Within SevenNet-l3i5 (machine-learned potential), the CoNiGeSi(001) surface in P2_1 (4.5 Å thin film) is found to have a surface energy of 0.9 J/m2. the Pb2SnSeTe2(100) surface in Imm2 (8.9 Å thin film) was studied in DFT (PBEsol), where its surface energy equals 0.3 J/m2. The (111) surface of Cu2O in Pn-3m (7.4 Å film) was studied in LDA+U (remark: doubtful: it includes the strain energy of another functional's geometry), where its surface energy equals 1.1 J/m2. the BaSrCa8(110) surface in P4/m (6.2 Å thin film) was studied in DFT (PBEsol), where its surface energy equals 0.6 J/m2. the B2 TiFe(110) surface (8.2 Å thin film) was studied in EAM (force field), where its surface energy equals 1.8 J/m2. Within optB88-vdW, the Ti3NbN4(100) surface in I4/mmm (8.6 Å thin film) (remark: doubtful: it includes the strain energy of another functional's geometry) is found to have a surface energy of 1.7 J/m2. the α-quartz SiO2(0001) surface in P3_221 (7.3 Å thin film) was studied in MACE-MPA-0 (machine-learned potential), where its surface energy equals 2.2 J/m2. In the lab, SiO2 (quartz, P3121) shows a mean surface energy of 0.78 J/m² (powder). Within DFT (PBEsol), the Ca2Cu(010) surface in Pnma (6.2 Å thin film) is found to have a surface energy of 0.7 J/m2. the GeSiO4(001) surface in P2_1/c (7.0 Å thin film) was studied in PBE+D3(BJ) (remark: doubtful: it includes the strain energy of another functional's geometry), where its surface energy equals 1.9 J/m2. Within DFT-LDA, the YScInN3(010) surface in Imm2 (4.7 Å thin film) (remark: doubtful: it includes the strain energy of another functional's geometry) is found to have a surface energy of 1.2 J/m2. Within AM05, the α′-Ga2S3(010) surface in Cc (13.1 Å thin film) (remark: doubtful: it includes the strain energy of another functional's geometry) is found to have a surface energy of 0.4 J/m2. the Cs2GeCl6(111) surface in Fm-3m (5.7 Å thin film) was studied in DFT-LDA, where its surface energy equals 0.1 J/m2. the Mg3P2(111) surface in Pn-3m (3.5 Å thin film) was studied in PET-OMAD-S+D3(BJ) (machine-learned potential), where its surface energy equals 0.8 J/m2. Within PET-OMAD-S (machine-learned potential), the Ag2GeO3(100) surface in Pmmn (6.1 Å thin film) is found to have a surface energy of 0.6 J/m2. Within DFT (PBE), the PtZnAl4(100) surface in I422 (6.1 Å thin film) (remark: doubtful: it includes the strain energy of another functional's geometry) is found to have a surface energy of 1.0 J/m2. Within DFT (PBEsol), the vacancy-ordered double perovskite Rb2PdCl6(111) surface in Fm-3m (11.4 Å thin film) is found to have a surface energy of 0.1 J/m2.